KCu2Rh6O12 (C2/m) by r²SCAN (remark: the magnetic order is undecided) -> largest local moment 0.48 Bohr magnetons, volume magnetization μ_0M 0.13 T, abs(P(E_F)) 90 %, E(lowest non-FM order) − E(FM) 0.0 meV per magnetic atom